Calculated properties

## Mg2TiO4 [Pbam], V substituting for Ti, 1 in 4
r²SCAN+D3(BJ) results
cell spin magnetic moment: 1 Bohr magnetons
largest atomic spin magnetic moment: 0.835 Bohr magnetons

## NaNpCO5 [Pmn21, #31], neutral V_{O} center (site 4 of 4), 32-atom cell
r2SCAN results
cell spin magnetic moment: 8 Bohr magnetons
largest atomic spin magnetic moment: 2.166 Bohr magnetons

## RbBC4N4 [I41/a], neutral Rb vacancy, 40-atom cell
Hartree-Fock results
cell spin magnetic moment: 1 Bohr magnetons
largest atomic spin magnetic moment: 0.279 Bohr magnetons

## cubic yttrium oxide, Y-site vanadium (site 1 of 2), 1 in 16
MVS results
cell spin magnetic moment: 2 Bohr magnetons
largest atomic spin magnetic moment: 1.793 Bohr magnetons

## Mg2BiAsO6 [Cmcm, #63], Cl_{O} center (4-fold site), 1 in 24
optB88-vdW results
remark: doubtful: the moment doesn't fit the electron count, so bands are partly filled on this k-mesh
cell spin magnetic moment: 0.526 Bohr magnetons
largest atomic spin magnetic moment: 0.107 Bohr magnetons

## WMo4S8Se2 [Cm, #8], Sc_{Mo} center (site 3 of 4), 1 in 12
r²SCAN+rVV10 results
remark: doubtful
cell spin magnetic moment: 0.200 Bohr magnetons
largest atomic spin magnetic moment: 0.046 Bohr magnetons

## rhombohedral perovskite lanthanum gallate, neutral V_{La} center, 30-atom cell
PBEsol+D3 results
cell spin magnetic moment: 3 Bohr magnetons
largest atomic spin magnetic moment: 0.616 Bohr magnetons

## YMnCo4 [F-43m], neutral Co-on-Y antisite, 24-atom cell
r2SCAN results
remark: doubtful
cell spin magnetic moment: 43.34 Bohr magnetons